* NaPuCO5 (P63/mmc, no. 194), ε_biax = +1.2% in the (11-20) plane: hybrid DFT (HSE06) calculated band-gap energy 4.38 eV
* CrMnGe (P63/mmc, no. 194): DFT (LDA) calculated band-gap energy 0.00 eV